Computed values

Compound  Space group  Case  lab value  Functional  Remark  Result
Ti2MnPt2CuSn2  P-4m2  -  -  r²SCAN  doubtful; without LO-TO splitting  top zone-centre optical mode 257 1/cm
CsPbI3  Cmcm  +0.8% biaxial strain in the (001) plane  unstrained CsPbI3 (phase not stated): refractive index 2.46 (at 435 nm)  r²SCAN  -  strong optical absorption onset E_onset at 10 μm⁻¹ 3.008 eV; power reflection coefficient at 589 nm 16.87 %; optical constant n at 589 nm 2.394; k at 589 nm 0.000; optical constant n at 193 nm 1.810; k at 193 nm 0.614
Sn3Sb2Se3Te3  C2/m  -  -  r²SCAN  -  formation energy -0.20 eV/atom
ordered AlSb0.5P0.5  I-42d  at 0.5 GPa  -  PBEsol  -  volume per atom 25.5 Å³/atom
IrNi5  P-62m  (0001) plane strained biaxially by +1.5%, remaining dimensions unchanged  -  r²SCAN  -  magnetization M 0.79 μB/atom
Ti3VO8  Immm  under biaxial strain of +0.75% in the (100) plane  -  r²SCAN  -  longest center-to-vertex distance in the O coordination polyhedron 1.982 Å; ε⊥ (normal to the (100) plane) -0.547 %
Zr2PbP  P63/mmc  -  -  PBEsol  doubtful: the average over energy may be far from the value at the Fermi level itself, and can even change the other way  mean density of states in a window of roughly ±0.2 eV centred on EF 0.686 states/eV per atom
hexagonal TaB2  -  [0001]–[11-20] shear strain: +1.2%  -  PET-OMat-S (machine-learned potential)  -  energy difference ΔE with respect to the unstrained lattice 0.970 meV per atom; stress in shear 2.748 GPa